First-principles data

When orthorhombic ordered Sn0.75Si0.25O2 in Immm is calculated with MACE-MPA-0 (machine-learned potential), the bulk modulus B is 188 GPa.
We ran GGA-PBE on In3GaN4 in P-43m and found that its bulk modulus B is 131 GPa.
When tetragonal ZnSnN2 in P-4m2 is calculated with GGA-PBE, the bulk modulus B is 134 GPa.
We ran PET-OMAD-S (machine-learned potential) on orthorhombic ordered MgS0.5Se0.25Te0.25 in Cmmm and found that its bulk modulus B is 66 GPa.
When Zr4CN3 in Pm-3m is calculated with PET-MAD-S 1.6 (machine-learned potential), the bulk modulus B is 209 GPa.
When fluorite-type SnO2 in Fm-3m (on the lattice of ZrO2) is calculated with r²SCAN, the bulk modulus B is 216 GPa. In the lab, unstrained SnO2 (cassiterite, P42/mnm) shows a bulk modulus of 218 GPa (isothermal).
We ran PBE+D3(BJ) on SiSe2 in Ibam (on the lattice of SiS2) and found that its bulk modulus B is 29 GPa.
When cubic AuGaAl in F-43m is calculated with GGA-PBEsol, the bulk modulus B is 105 GPa.
When tetragonal ZrVCN in P4/mmm is calculated with PET-MAD-S 1.6 (machine-learned potential), the bulk modulus B is 260 GPa.
When cubic TiSiO4 in F-43m is calculated with AM05, the bulk modulus B is 116 GPa.
We ran MACE-MPA-0+D3(BJ) (machine-learned potential) on rhombohedral BaYbPCl in R3m and found that its bulk modulus B is 34 GPa.
When orthorhombic ordered Cd0.375Zn0.625 in Pmm2 is calculated with PET-MAD-S 1.6 (machine-learned potential) (remark: doubtful: it relaxed to a cell whose proportions differ from the given one's by over 8%), the bulk modulus B is 70 GPa.
When monoclinic ordered TaW1.5Mo0.5C3 in Cm is calculated with PET-OMat-S (machine-learned potential), the bulk modulus B is 336 GPa.
When orthorhombic Zn3SeTe2 in Cmc21 is calculated with SevenNet-l3i5 (machine-learned potential), the bulk modulus B is 48 GPa.
When trigonal MgCdHgS3 in P3m1 is calculated with PET-MAD-S 1.6 (machine-learned potential), the bulk modulus B is 57 GPa.
When TaNb2Sb3 in Cm is calculated with GGA-PBE, the bulk modulus B is 130 GPa.